Simulation summary

| crystal | method | remark | activation barrier from the adsorbed reactant [eV] |
|---|---|---|---|
| the reaction MoCp2* → Mo(Cp)* + (Cp)* on Mo(321) | RPBE//rev-vdW-DF2 | the barrier may be too low, as DFT didn't follow the whole path | 0.31 |